[r2SCAN+U+rVV10] monoclinic KMo2O2Cl7 [C2/c], (010) facet, top layer KCl3, then 2 Cl and O2Cl2: surface energy σ = 0.1 J/m2
[r2SCAN meta-GGA] Heusler Ni2ZrGa, (100) facet, top layer half a layer of Ni, then ZrGa: surface energy σ = 2.1 J/m2
[r2SCAN meta-GGA] orthorhombic scandium(III) sulfide [Fddd], (001) facet, top layer ScS2, then Sc2S2: surface energy σ = 0.6 J/m2
[r2SCAN meta-GGA] double perovskite Ba2YBiO6, (110) facet, top layer half a layer of O, then half a layer of O and Ba2YBiO2: surface energy σ = 1.2 J/m2
[r2SCAN meta-GGA] orthorhombic BaZn2(BO3)2 [P212121], (001) facet, top layer half a layer of O, then Ba, B, O, Zn, 3 O, Zn, BO, BO, Zn, 3 O, Zn, O, B, Ba, 2 O and Ba: surface energy σ = 0.9 J/m2
[r2SCAN meta-GGA] trigonal gadolinium trihydride [P-3c1], (10-11) facet, top layer 2 H, then H and Gd: surface energy σ = 1.1 J/m2
[r2SCAN+rVV10] monoclinic AgCuSnTe3 [P21/m], (001) facet, top layer AgTe2, then Sn: surface energy σ = 0.4 J/m2
[r2SCAN meta-GGA] monoclinic hexaindium heptasulfide [P21/m], (101) facet, top layer half a layer of In, then S: surface energy σ = 0.3 J/m2
[r2SCAN+rVV10] K2Te [Fm-3m], (110) surface, ending in K2Te over K2Te: surface energy σ = 0.3 J/m2
[r2SCAN+U] Cs2KFeF6 [Fm-3m], (110) surface, ending in 2 F over Cs2KFeF2: surface energy σ = 0.4 J/m2
[r2SCAN meta-GGA] monoclinic NiPtSb4 [P2/m], (100) facet, top layer half a layer of Ni, then Sb: surface energy σ = 0.9 J/m2
[r2SCAN meta-GGA] orthorhombic Ti2VAl3 [Cmmm], (110) facet, top layer half a layer of V, then Al: surface energy σ = 2.1 J/m2
[r2SCAN+rVV10] K3NbS4 [Pnma], (001) surface, ending in S over 2 K: surface energy σ = 0.4 J/m2
[r2SCAN meta-GGA] CeMg2Si2-type BaPd2As2, (001) facet, top layer half a layer of Ba, then As: surface energy σ = 0.6 J/m2
[r2SCAN meta-GGA] tetragonal SrAu2Si2 [I4/mmm], (101) facet, top layer half a layer of Sr, then Au: surface energy σ = 0.9 J/m2
[r2SCAN meta-GGA] wurtzite-stannite Cu2MnGeSe4, (010) facet, top layer 2 Se, then 2 Cu: surface energy σ = 0.2 J/m2